DFT results

crystal & theory & ΔH$_{f}$ [eV per atom] \\
\hline
tetragonal Heusler Rh$_{2}$FeSn & r2SCAN+rVV10 & -0.4 \\